Q: What does r²SCAN give for LaY₂Mg₆ in P6/mmm?
A: The plasma energy ħω_p is 3.74 eV, the RMS Fermi velocity is 4.36 ×10⁵ m/s, the bulk resistivity × electron mean free path is 16.3 ×10⁻¹⁶ Ω m², the plasma frequency along the direction where it is lowest is 3.10 eV, the plasma frequency along the direction where it is highest is 4.77 eV and the product of resistivity and electron mean free path along the most favourable axis is 10.1 ×10⁻¹⁶ Ω m².

Task: estimate the r²SCAN result for Sc₆CuIn₂ in P6̄2m.
Answer: D(EF) 0.59 per eV per atom

Q: What does r2SCAN shifted to the HSE06 gap+SOC give for Li₄UO₅ in I4/m?
A: The real part of the refractive index at 589 nm with the electric field perpendicular to c is 2.02 and the real part of the refractive index for E ∥ c at 589 nm is 1.93.

Q: What does r2SCAN+SOC give for PaNS in P4/nmm?
A: The VB spin splitting is 0.00 meV, the spin-splitting parameter α of the valence band is 0.00 eV Å, the magnitude of the conduction-band spin splitting is 0.00 meV and the spin-splitting strength α in the conduction band is 0.00 eV Å.

Task: estimate the r2SCAN shifted to the HSE06 gap result for K₂ReO₄ in C2/m.
Answer: refractive index (589 nm, nearly ⊥ ab plane) 1.79, 589 nm refractive index along an indicatrix axis inclined at 9° to a 1.87 and 589 nm refractive index along an indicatrix axis inclined at 13° to b 1.95

Task: estimate the r2SCAN+SOC result for Ba₆Sc₂W₃O₁₈ in R3̄m.
Answer: VB spin splitting 0.00 meV, spin-splitting parameter α of the valence band 0.00 eV Å, magnitude of the conduction-band spin splitting 0.00 meV and spin-splitting strength α in the conduction band 0.00 eV Å

Task: estimate the r2SCAN shifted to the HSE06 gap result for KClO3 phase II in R3m.
Answer: real part of the refractive index at 589 nm with the electric field perpendicular to c 1.68 and real part of the refractive index for E ∥ c at 589 nm 1.50
Measurements on KClO3 (monoclinic, P21/m) find a refractive index of 1.409 (at 589 nm, lower of two listed indices).

Q: What does r²SCAN give for SrPdPt₂Ga₄ in R3̄m?
A: The width of the energy range where the principal components of Re ε differ in sign is 0.00 eV and the mean imaginary part of the interband dielectric function from 800 to 2500 nm is 37.